According to TASK, oxygen vacancy (V_O) close to the interface between amorphous SiO2 and amorphous InGaZnO4 (model 2) (2.3 Å from interface 1 in a-InGaZnO4, coordinated by 1 Ga, 1 In and 1 Zn) (remark: one site in one model; shallow levels aren't counted; the defect moves or rebonds away from this site; a lower structure may be missing) has a charge state stable throughout the band gap of amorphous InGaZnO4 of 2 e.

According to DFT-HSE06, an O vacancy with added F near the interface of amorphous Al2O3 on amorphous InGaZnO4 (2.4 Å into the amorphous InGaZnO4 from interface 1) (remark: one site in one model; shallow levels aren't counted) has a charge state stable throughout the band gap of amorphous InGaZnO4 of 1 e.